Calculated properties

InGe in No. 216 by GGA-PBEsol → formation energy 0.3 eV per atom
Sr3ZrTi2O9 in No. 164, -1.5% (11-20) biaxial strain by GGA-PBEsol → ε_zz (z normal to the (11-20) plane) 1.065 %
TiTa2CN2 in No. 164 by GGA-PBEsol → mean density of states in a window of roughly ±0.2 eV centred on E_F 0.400 states/eV per atom, orientationally averaged unscreened plasma frequency 8.309 eV, Drude ħω_p (ab-plane component) 8.304 eV, intraband plasma energy for polarisation parallel to the c axis 8.319 eV, ρ_0λ averaged over transport directions 6.068 10⁻¹⁶ Ω m², basal-plane ρλ 6.046 10⁻¹⁶ Ω m²
SnSSe in No. 8, (001) plane strained biaxially by +2%, remaining dimensions unchanged by LDA (remark: doubtful) → orientationally averaged effective hole mass (harmonic average) 0.443 m₀
InAl2P3 in No. 156, -1% axial strain in the [1-100] direction by LAK → energy relative to the unstrained structure 0.895 meV/atom, axial stress under uniaxial loading (tensile positive) -1.242 GPa
bismuth niobate (BiNbO4) in No. 115 by r²SCAN → orientationally averaged effective hole mass (harmonic average) 0.740 m₀
hafnium diselenide (HfSe2), atomically thin sheet, biaxial strain ε_∥ = +0.5% by GGA-PBE → VBM depth below vacuum 6.5 eV
Ba3ZrTi2O9 in No. 99, under 15 GPa pressure by GGA-PBEsol (remark: doubtful) → orientationally averaged effective hole mass (harmonic average) 1.190 m₀
KYHf2Te6 in Amm2 by GGA-PBEsol → density ρ 5.936 g/cm³, mean nearest-neighbour (NN) spacing 2.908 angstrom, cell parameter a 11.04 angstrom, b lattice parameter 7.885 angstrom, c-axis lattice parameter 8.038 angstrom, mean first-shell distance at the Te site 2.899 angstrom
ZrTiN2 in No. 123, +0.75% (100) biaxial strain by GGA-PBEsol → calculated band gap 0.0 eV
Ni2GeSi in Pmn21 by SCAN (remark: doubtful: it includes the strain energy of another functional's geometry) → formation energy -0.4 eV per atom
SnZnS2 in R-3m, +3% uniaxial strain along [0001], other dimensions held by rev-vdW-DF2 → calculated band gap 0.9 eV